compound  space group  method  result  experimental value
ordered Hg0.5Mg0.5S  P3m1  PBEsol  hole mass (harmonic mean over directions) 0.289 m_e; shear modulus (Hill average) 15.93 GPa; Young's modulus (Hill average) 43.80 GPa; elastic constant C11 82.27 GPa; elastic constant C12 51.48 GPa  -
cubic gallium(III) arsenide  -  HSEsol  computed band gap 1.3 eV  band gap 1.4 eV (cubic, 298 K)